ethylcyclopentadiene dehydrogenation (EtCpH* → EtCp* + H*) on Ru(10-15), EtCpH: 1-ethylcyclopentadiene by r²SCAN+rVV10//rev-vdW-DF2 (remark: not checked against measurements) -> reaction energy with each species adsorbed separately -0.42 eV
the reaction MoOCl3* + Si* → MoOCl2* + SiCl* on Mo(110) by optB88-vdW//rev-vdW-DF2 (remark: this method puts whole depositions too far uphill) -> reaction energy with each species adsorbed separately 0.45 eV